Calculations on intermetallic Rh3Au2In8 in Cmmm with r2SCAN yield an interband contribution to ε2 at 0.5 eV of 78, an interband contribution to ε2 at 0.75 eV of 52, an interband contribution to ε2 at 1 eV of 37, an interband contribution to ε2 at 1.25 eV of 26, an interband contribution to ε2 at 1.5 eV of 21 and an interband contribution to ε2 at 2 eV of 14.
With r2SCAN, we obtain for intermetallic Ca2LaMg5 in I4/mmm a bare Drude plasma energy of 3.17 eV, a ħω of the lowest plasmon of 10.24 eV, a plasmonic figure of merit −ε′/ε″ at 633 nm of 0.56, an opaque-surface solar absorptance α_sol of 35 %, a luminous transmittance of a 10 nm thick film of 31 % and a width of the energy range where the principal components of Re ε differ in sign of 0.00 eV.